Calculated properties

W2O2Cl3F3 (space group Pm) / MACE-MPA-0 (machine-learned potential) (remark: doubtful: it includes the strain energy of another functional's geometry) / mixing energy relative to WOF3 and WOCl3 in the Cmcm structure -74.11 meV/atom